Calculated properties

Cu2AgSe2 in P-4m2 by r2SCAN+rVV10 => volume 19.9 Å³/atom